V substituting for Zr in monoclinic ZrO2 (P21/c) (1 in 8) was studied in r²SCAN, where its theoretical HOMO-LUMO energy gap ΔE_HL equals 1.128 eV.
Within GW (G0W0@r2SCAN), substitutional Pd on the Y site (Pd_Y) in thortveitite-type yttrium disilicate (sublattice concentration 1/6) is found to have a theoretical HOMO-LUMO energy gap ΔE_HL of 2.865 eV.
Sn substituting for Zn in ZnWO4 (P2/c) (1 in 4) was studied in PBEsol0, where its theoretical HOMO-LUMO energy gap ΔE_HL equals 2.720 eV.
Within HISS+SOC, In4NPAs2 (Pm) is found to have a theoretical HOMO-LUMO energy gap ΔE_HL of 0.088 eV.
Substitutional Cl on the Se site (Cl_Se) (site 3 of 7) in Ga8TeSe7 (P1, no. 1) (sublattice concentration 1/14) was studied in LDA (remark: doubtful: the moment doesn't fit the electron count, so bands are partly filled on this k-mesh), where its theoretical HOMO-LUMO energy gap ΔE_HL equals 0.000 eV.
Sn substituting for Ga in chalcopyrite CuGaS2 (I-42d) (1 in 8) was studied in r²SCAN, where its theoretical HOMO-LUMO energy gap ΔE_HL equals 0.000 eV.
A neutral O-site vacancy (V_O) (site 4 of 10) in Li6CuB4O10 (P1, no. 1) (42-site supercell) was studied in HSE06, where its theoretical HOMO-LUMO energy gap ΔE_HL equals 2.167 eV, its total magnetic moment per cell equals 0.000 Bohr magnetons and its largest local spin magnetic moment μ_spin equals 0.000 Bohr magnetons.
Substitutional Ru on the Ge site (Ru_Ge) in GeAs2Te4 (R-3m, no. 166) (sublattice concentration 1/4) was studied in LDA, where its theoretical HOMO-LUMO energy gap ΔE_HL equals 0.106 eV.
Within PBEsol, substitutional Au on the Pd site (Au_Pd) in La2Pd2O5 (P4_2/m, no. 84) (sublattice concentration 1/8) is found to have a theoretical HOMO-LUMO energy gap ΔE_HL of 0.161 eV.
Within HISS, a neutral Mo interstitial in MoO2Cl2 (Cc) (30-atom cell) is found to have a theoretical HOMO-LUMO energy gap ΔE_HL of 1.619 eV and a total magnetic moment per cell of 2 Bohr magnetons.
Within GW (G0W0@HSE06), a neutral Mn vacancy in Mn2RuC6N6 (P-31m) (30-atom cell) is found to have a theoretical HOMO-LUMO energy gap ΔE_HL of 3.183 eV.
A neutral In-site vacancy (V_In) (site 2 of 3) in In5P3Sb2 (C2, no. 5) (30-site supercell) was studied in HSE06, where its theoretical HOMO-LUMO energy gap ΔE_HL equals 0.000 eV.
Within r²SCAN, substitutional Hf on the Zr site (Hf_Zr) (next to 6 Te) in a sheet of Zr2SeTe3 (sublattice concentration 1/12) is found to have a theoretical HOMO-LUMO energy gap ΔE_HL of 0.000 eV.
Within LDA, substitutional Y on the Ru site (Y_Ru) in SrRu2O6 (P-31m, no. 162) (with 25% yttrium) is found to have a theoretical HOMO-LUMO energy gap ΔE_HL of 0.000 eV.
Cd4Hg3S5Se2 (Cm, no. 8) was studied in MS-B86bl, where its theoretical HOMO-LUMO energy gap ΔE_HL equals 0.071 eV.
Substitutional Ru on the Ga site (Ru_Ga) in hexagonal InGaO3 (P6_3/mmc, no. 194) (sublattice concentration 1/6) was studied in PBEsol, where its theoretical HOMO-LUMO energy gap ΔE_HL equals 0.000 eV.
Within AM05, Cu substituting for Si in zinc-blende SiGe (F-43m) (1 in 27) is found to have a theoretical HOMO-LUMO energy gap ΔE_HL of 0.000 eV.
A neutral P-site vacancy (V_P) (site 2 of 4) in InGa5P6 (Pmm2, no. 25) (24-site supercell) was studied in WC, where its theoretical HOMO-LUMO energy gap ΔE_HL equals 0.000 eV.
Within LDA, substitutional Si on the P site (Si_P) (site 3 of 3) in In5AlP3As3 (P1, no. 1) (sublattice concentration 1/6) is found to have a theoretical HOMO-LUMO energy gap ΔE_HL of 0.000 eV.
Within LDA, substitutional Hg on the Al site (Hg_Al) in AlSb (aluminum antimonide) (Pa-3, no. 205) (sublattice concentration 1/16) is found to have a theoretical HOMO-LUMO energy gap ΔE_HL of 0.000 eV.
Within PBEsol, substitutional Rh on the Al site (Rh_Al) in RuAl2 (I4/mmm, no. 139) (sublattice concentration 1/18) is found to have a theoretical HOMO-LUMO energy gap ΔE_HL of 0.000 eV.
Within r2SCAN+rVV10, P substituting for O (site 1 of 2) in Pb2SeO4F2 (C2/c) (1 in 16) is found to have a theoretical HOMO-LUMO energy gap ΔE_HL of 1.345 eV.
Within r2SCAN+D3(BJ)-ATM, substitutional Ge on the In site (Ge_In) (5-fold site) in CsIn3 (I-4m2, no. 119) (with 5.56% germanium) is found to have a theoretical HOMO-LUMO energy gap ΔE_HL of 0.000 eV.
Within DD-RSH-CAM, substitutional Ni on the Si site (Ni_Si) in magnesium metasilicate post-perovskite (Cmcm, no. 63) (sublattice concentration 1/6) is found to have a theoretical HOMO-LUMO energy gap ΔE_HL of 4.830 eV.